Calculated properties

Task: estimate the ωB97X-D3(BJ) result for an intermediate in the gas-phase ligand-exchange reaction NbBr5 + AlI3 → NbBr4I + AlBrI2 (singlet spin state, old bonds retained alongside the new).
Answer: interatomic distance R(Nb-Br) for the bond cleaved during the reaction 2.74 Å, Nb-Br Mayer bond order (bond broken by the reaction) 0.61, interatomic distance R(Al-I) for the bond cleaved during the reaction 2.57 Å, Al-I Mayer bond order (bond broken by the reaction) 0.73, d(Nb–I) for the bond formed by the reaction 2.89 Å and Mayer bond order of the Nb–I bond formed in the reaction 0.74

Q: What does r2SCAN give for P substituting for Ir at the Σ3 (112)[1-10] symmetric tilt grain boundary in CsCl-type IrAl (one solute atom per 0.88 nm²) (remark: not checked against measurements)?
A: The change in Griffith work of interfacial separation per solute atom (Rice-Wang, negative if embrittling), solute at the energetically preferred site on either fracture surface is -4.03 eV, the W_sep(segregated) − W_sep(clean), solute at the lowest-energy site on either fracture surface is -0.74 J m⁻² and the free-surface segregation energy ΔE_seg^FS in IrAl, relative to the solute on a substitutional bulk site, for the most stable site on either fracture surface (negative = segregation favored) is -5.09 eV.

Q: What does detailed balance with unit sticking on r²SCAN+rVV10//rev-vdW-DF2 give for SiI3N(C(CH3)(NCH3))(CH3) adsorbed on Ni-terminated δ-Ni2Si(100) (axes b < a < c) (remark: the same calculation in rev-vdW-DF2 missed its lab check on binding energies; a lower, chelated state may have been missed; some starts fell apart, so it may be short-lived)?
A: The log10(k_des/s⁻¹) at 200 °C is -2.6, the log10(k_des/s⁻¹) at 300 °C is 1.4 and the log10(k_des/s⁻¹) at 400 °C is 4.1.

Task: estimate the ωB97M-V/SMD//B3LYP-D4 result for the intermediate in the aqueous cleavage of the In-O bond of In(OH)2(H2O)-OGa(OH)2(H2O) (a cluster model of an oxide of In, Ga, Zn or Sn, such as IGZO or ITO) by HF with H3O⁺ (3 further explicit waters, etchant at 1 mol/L, its parts already together, a path on which the metal first binds the new group; at this point: with the bond whole and a new group other than water on the metal).
Answer: Wiberg bond index of the In–O bond to the leaving group 0.37, intrinsic atomic orbital partial charge on the central indium atom 1.65 e, IAO charge on the leaving O -0.87 e and bond order (Wiberg) of the new In–F linkage 0.47

Q: What does r²SCAN on HSE06 geometries give for P replacing O in monoclinic Ga2O3 (charge 0, spin 1/2, on the O site with 3 Ga at a mean 1.91 Å, about Cs symmetry, nucleus: P with 3 Ga at 2.20 to 2.28 Å, part of the defect and with the most spin) (remark: this charge is never the stable one)?
A: The atomic spin population (Voronoi partitioning) is 0.653 electrons.

Q: What does r2SCAN give for Ag migration by the interstitial mechanism in Ti5Si3 (P63/mcm)?
A: The μ(Ag) in the lowest-energy state is 0.0 μ_B, the relaxation volume Ω_rel of the lowest-energy state is 18.6 Å3, the minimum Ag-Ti distance in the ground state is 2.68 Å and the minimum Ag-Si distance in the ground state is 2.95 Å.

Q: What does optB88-vdW on rev-vdW-DF2 geometries give for an ordered monolayer of the alcohol C12H26O (R-OH → RO* + H*, R = dodecyl, H* on a surface anion) on bare m-WO3(001) surface (areal density 3.69 nm⁻², 2-molecule supercell) (remark: not checked against measurements; protons moved, so the layer isn't quite the equation's product)?
A: The energy change per molecule on reaction of the gas with the uncoated surface (negative if energy is released) is -2.66 eV.

Q: What does r²SCAN+rVV10 give for one Cl2 molecule in Si30C10O55H30 model of organosilicate glass (SiCOH) with a methyl-to-silicon ratio of 1:3 (lowest-energy interstitial site of one cell, centre 2.6 Å from the nearest pristine host atom, shortest contact with the host Cl···H 2.91 Å, static configuration) (remark: the glass is a bond-switching model)?
A: The net charge of the molecule from Bader analysis is -0.01 e, the guest molecule bond length is 1.990 Å, the largest atomic displacement u_max (glass atoms only) is 0.16 Å and the energy cost of deforming the glass is 0.01 eV.

Task: estimate the r²SCAN with HSE06 band edges + a hydrogenic model with r²SCAN's band mass result for a Li interstitial defect in cubic GaAs (best-case growth conditions for incorporation, μ_Li = -0.87 eV with the elemental standard state as zero) (remark: a lower state may be missing; not checked against measurements).
Answer: formation energy E_f of the defect with charge 0 for a Fermi level at the top of the valence band 1.19 eV

Q: What does r²SCAN+rVV10 give for the etch step F(g) → F (on its neighbour Si), with the surface's Si-Si parted (the first reaction of F• near the Ge-Si dimer bond of (*Ge)2(*SiF)GeF) on Si0.5Ge0.5(100)-(2×1), with one F on each dimer atom (1.22 nm² cell) (remark: its electronic state is in doubt; one random arrangement of the alloy; the etchant has already bound at the start; the saddle may be that of another motion)?
A: The interatomic Si-F distance in the activated complex (bond made by the reaction) is 2.15 Å and the lower bound on the barrier's imaginary frequency along the reaction coordinate at the transition state is 191 cm⁻¹.

Q: What does PBEsol give for the band of the antisymmetric deformation of CH3 bonded to Si (18 modes per cell) on CH3-functionalized Si(111) surface with one group bonded to each top-layer Si (1.2 nm² per periodic cell)?
A: The mean harmonic wavenumber weighted by IR intensity is 1375 cm⁻¹.

Q: What does RPA+rSE@PBEsol//r²SCAN+rVV10 give for CH4 adsorbed on the clean m-HfO2(-111) surface (molecularly adsorbed at 0.76 per nm²) (remark: not checked against measurements)?
A: The binding energy to the surface (negative if bound) is -0.29 eV.

Task: estimate the PW6B95-D3(BJ)//ωB97X-D3(BJ) result for the gas-phase reaction WF6 + Si(OH)(NH2)3 → W(OSi(NH2)3)F5 + HF (second reactant: a molecular model of a silanol on nitride; surface modeled: silicon nitride) (remark: not checked against measurements).
Answer: activation enthalpy ΔH‡ at 298 K for the singlet pathway from isolated reactants 40.4 kJ mol⁻¹

Task: estimate the rev-vdW-DF2 result for atomic chlorine adsorbed on HfN(100) exposing both Hf and N atoms (remark: the program warned about an electronic state).
Answer: change in zero-point energy upon adsorption 0.03 eV, total net Bader charge summed over the adsorbate atoms -0.73 e, adsorption-induced work function shift Δφ for a surface area of 1.03 nm² per adsorbate 0.71 eV and highest unscaled harmonic adsorbate frequency ω_max 267 cm⁻¹

Q: What does PBEsol give for the band of the O-H stretch of weakly hydrogen-bonded OH bonded to Si (one mode per cell) at the reacting site before the step O-H* + SiH2I2 → O-SiH2I* + HI on Q³ α-cristobalite SiO2(101) surface (4.9 SiOH nm⁻²) (1.6 nm² per periodic cell) (remark: such values missed their lab check in r2SCAN+rVV10)?
A: The harmonic wavenumber is 3493 cm⁻¹.

Task: estimate the harmonic transition-state theory on r²SCAN+rVV10//rev-vdW-DF2 result for conversion of the ring species cyclo[C(CHCH3)CHCHCHCH]* to cyclo[C(CCH3)CHCHCHCH]* with release of H* onto Al/Ni-terminated NiAl(110) (remark: the same calculation in rev-vdW-DF2 missed its lab check on barriers).
Answer: log10 of the rate constant of the forward reaction in s⁻¹ at 200 °C 2.6, log10 of the rate constant of the forward reaction in s⁻¹ at 300 °C 4.5, log10 of the rate constant of the forward reaction in s⁻¹ at 400 °C 5.8, log10 of the reverse reaction rate per site in s⁻¹ at unit coverages and 300 °C 7.0 and log10 of the reactive sticking coefficient at 300 °C -0.4